When MnPtTeO6 [P-31c] is calculated with r2SCAN+U and HSE06, the highest polar LO phonon frequency is 684 cm-1.